First-principles data

compound, system, method, remark, harmonic vibrational frequency [cm^-1]
α-cristobalite SiO2(101) with 4.9 single silanols per nm², "band of the O-H stretch of weakly hydrogen-bonded OH bonded to Si (one mode per cell) at the reacting site before the step O-SiH3* + H2O → O-SiH2(OH)* + H2 (earlier: SiH3(NiPr2) binds at O-H and loses NiPr2 as HNiPr2), 1.6 nm² cell", rev-vdW-DF2, such values missed their lab check in r2SCAN+rVV10, 3631